Simulation summary

Formula, System, Theory, Remark, Result
amorphous Ga-Zn oxide (Ga:Zn = 1:2), "Zn atom (bonded to 5 O at 1.95 to 2.26 Å), defect-free, quenched sample 4", HSE06 on r²SCAN geometries, such values missed their lab check; a learned potential made the glass, ⁶⁷Zn C_Q 22.0 MHz
amorphous Ga-Zn oxide (Ga:Zn = 2:1), "Zn atom (bonded to 4 O; 3.65 Å from the defect) at interstitial H (charge -1; as a hydroxyl; nearest metals Ga at 2.4 Å, Zn at 2.4 Å, Zn at 2.5 Å, Ga at 3.0 Å and Ga at 3.4 Å)", r²SCAN, "such values missed their lab check; a learned potential made the glass; metals trap two of the electrons; includes a lasting rearrangement of the glass; the sign means little, as η is near 1", ⁶⁷Zn C_Q -4.4 MHz; η (EFG) 0.94
amorphous 1:3:6 indium-gallium-zinc oxide, "Zn atom (with a share of the trapped electrons; neighbours O at 1.93, 2.02 and 2.12 Å; nearest metal Zn at 2.51 Å; 2.54 Å from the defect) at interstitial H (charge -1; as a hydroxyl; nearest metals Zn at 2.5 Å, Ga at 2.5 Å, Zn at 2.5 Å, Ga at 2.7 Å and Zn at 3.0 Å)", r²SCAN, "such values missed their lab check; a learned potential made the glass; metals trap two of the electrons, and in HSE06 such forms are almost never as stable as charge +1; includes a lasting rearrangement of the glass", ⁶⁷Zn C_Q -19.5 MHz; η (EFG) 0.26
amorphous 10:1:1 indium-gallium-zinc oxide, "Zn atom (bonded to 5 O; to 4 O without the defect; 3.37 Å from the defect) at interstitial H (charge -1; as a hydroxyl; nearest metals Ga at 2.5 Å, In at 2.7 Å, In at 2.9 Å, In at 2.9 Å and In at 2.9 Å)", HSE06 on r²SCAN geometries, "such values missed their lab check; a learned potential made the glass; metals trap two of the electrons, and in HSE06 such forms are almost never as stable as charge +1", ⁶⁷Zn C_Q -15.4 MHz
amorphous 4:1:1 indium-gallium-zinc oxide, "Zn atom (bonded to 4 O; 3.86 Å from the defect) at an O vacancy holding one H (charge -1; as H on metal; the missing O was bonded to 3 In and 1 Zn; nearest metals In at 1.9 Å, Zn at 2.2 Å, In at 2.3 Å, In at 2.5 Å and Ga at 3.2 Å)", LAK on r²SCAN geometries, "such values missed their lab check; a learned potential made the glass; it may ionize in a larger cell; metals trap two of the electrons, and in HSE06 such forms are almost never as stable as charge +1", ⁶⁷Zn C_Q -27.4 MHz
amorphous 4:2:3 indium-gallium-zinc oxide, "Zn atom (bonded to 4 O; to 5 O without the defect; 2.27 Å from the defect) at an O vacancy holding one H (charge -1; as H on metal; the missing O was bonded to 2 In and 2 Zn; nearest metals In at 1.7 Å, In at 2.1 Å, Zn at 2.3 Å, Zn at 2.3 Å and In at 3.2 Å)", r²SCAN, "such values missed their lab check; a learned potential made the glass; metals trap two of the electrons, and in HSE06 such forms are almost never as stable as charge +1", ⁶⁷Zn C_Q 18.6 MHz; η (EFG) 0.38
amorphous Ga-Zn oxide (Ga:Zn = 1:5), "Zn atom (bonded to 3 O; 2.90 Å from the defect) at interstitial H (charge -1; as a hydroxyl; nearest metals Zn at 2.4 Å, Zn at 2.5 Å, Zn at 2.5 Å, Zn at 2.6 Å and Ga at 2.8 Å)", LAK on r²SCAN geometries, "such values missed their lab check; a learned potential made the glass; metals trap two of the electrons, and in HSE06 such forms are almost never as stable as charge +1; includes a lasting rearrangement of the glass", ⁶⁷Zn C_Q 54.8 MHz
amorphous In-Zn mixed oxide with a molar In-to-Zn ratio of 1:2, "Zn atom (bonded to 4 O; 3.37 Å from the defect) at an O vacancy holding one H (charge -1; as H on metal; the missing O was bonded to 3 In and 1 Zn; nearest metals In at 2.2 Å, In at 2.2 Å, Zn at 2.3 Å, In at 2.3 Å and In at 3.1 Å)", LAK on r²SCAN geometries, "such values missed their lab check; a learned potential made the glass; it may ionize in a larger cell; metals trap two of the electrons, and in HSE06 such forms are almost never as stable as charge +1", ⁶⁷Zn C_Q 25.8 MHz
low-density amorphous structure of InGaZnO4 at 5.24 grams per cubic centimetre, "Zn atom (bonded to 4 O; 3.94 Å from the defect) at an O vacancy with one H 3.1 Å away (charge -1; as H on metal; the missing O was bonded to 1 In, 2 Ga and 1 Zn; the metals nearest to the vacant site are Zn at 1.6 Å, In at 2.0 Å, Ga at 2.3 Å, In at 3.2 Å and Ga at 3.4 Å)", HSE06 on r²SCAN geometries, "such values missed their lab check; a learned potential made the glass; it may ionize in a larger cell; metals trap two of the electrons, and in HSE06 such forms are almost never as stable as charge +1", ⁶⁷Zn C_Q 23.2 MHz
amorphous Ga-Zn mixed oxide with a molar Ga-to-Zn ratio of 1:1, "Zn atom (bonded to 5 O; to 4 O without the defect; 3.98 Å from the defect) at interstitial H (charge -1; as H on metal; nearest metals Zn at 1.7 Å, Zn at 1.8 Å, Ga at 3.0 Å, Ga at 3.1 Å and Ga at 3.1 Å)", r²SCAN, such values missed their lab check; a learned potential made the glass; usually not the lowest form at this charge, ⁶⁷Zn C_Q -30.0 MHz; η (EFG) 0.85
amorphous 5:1:3 indium-gallium-zinc oxide, "Zn atom (bonded to 5 O; 3.29 Å from the defect) at an O vacancy holding one H (charge +1; as H on metal; the missing O was bonded to 2 In and 2 Zn; nearest metals Zn at 1.9 Å, Zn at 2.0 Å, In at 2.2 Å, In at 2.4 Å and Ga at 3.3 Å)", HSE06 on r²SCAN geometries, such values missed their lab check; a learned potential made the glass, ⁶⁷Zn C_Q -18.0 MHz
amorphous 5:1:6 indium-gallium-zinc oxide, "Zn atom (neighbours O at 1.84, 1.87 and 1.93 Å; nearest metal Zn at 3.01 Å; 2.29 Å from the defect) at an O vacancy (charge +2; the missing O was bonded to 4 Zn; nearest metals Zn at 2.0 Å, Zn at 2.1 Å, Zn at 2.1 Å, Zn at 2.3 Å and Ga at 3.3 Å)", HSE06 on r²SCAN geometries, such values missed their lab check; a learned potential made the glass, ⁶⁷Zn C_Q 55.2 MHz; η (EFG) 0.61
amorphous In-Zn oxide (In:Zn = 1:1), "Zn atom (bonded to 4 O; 3.48 Å from the defect) at an O vacancy (charge 0; the missing O was bonded to 1 In and 2 Zn; nearest metals Zn at 1.4 Å, Zn at 1.7 Å, In at 1.9 Å, Zn at 3.4 Å and Zn at 3.5 Å)", r²SCAN, such values missed their lab check; a learned potential made the glass, ⁶⁷Zn C_Q 21.2 MHz; η (EFG) 0.04
amorphous In-Zn mixed oxide with a molar In-to-Zn ratio of 1:5, "Zn atom (with a share of the trapped electrons; neighbours O at 1.94, 1.95 and 2.07 Å; nearest metal Zn at 2.42 Å; 4.34 Å from the defect) at interstitial H (charge -1; as a hydroxyl; nearest metals Zn at 2.4 Å, Zn at 2.4 Å, In at 2.6 Å, Zn at 2.7 Å and In at 2.9 Å)", LAK on r²SCAN geometries, "such values missed their lab check; a learned potential made the glass; it may ionize in a larger cell; metals trap two of the electrons, and in HSE06 such forms are almost never as stable as charge +1", ⁶⁷Zn C_Q -22.0 MHz; η (EFG) 0.41
amorphous 1:1:4 indium-gallium-zinc oxide, "Zn atom (bonded to 4 O; 3.19 Å from the defect) at an O vacancy with one H 2.9 Å away (charge -1; as H on metal; the missing O was bonded to 4 Zn; the metals nearest to the vacant site are Zn at 1.1 Å, Zn at 1.6 Å, Zn at 2.2 Å, Zn at 3.2 Å and Zn at 3.3 Å)", LAK on r²SCAN geometries, "such values missed their lab check; a learned potential made the glass; metals trap two of the electrons, and in HSE06 such forms are almost never as stable as charge +1; includes a lasting rearrangement of the glass", ⁶⁷Zn C_Q 21.5 MHz
amorphous In-Zn oxide (In:Zn = 2:1), "Zn atom (bonded to 3 O; to 4 O without the defect; 1.99 Å from the defect) at an O vacancy with one H 2.8 Å away (charge -1; as H on metal; the missing O was bonded to 3 In; the metals nearest to the vacant site are In at 1.4 Å, Zn at 2.0 Å, Zn at 2.4 Å, In at 2.5 Å and Zn at 3.2 Å)", HSE06 on r²SCAN geometries, "such values missed their lab check; a learned potential made the glass; the structure isn't a minimum in HSE06; it may ionize in a larger cell; metals trap two of the electrons, and in HSE06 such forms are almost never as stable as charge +1", ⁶⁷Zn C_Q 19.8 MHz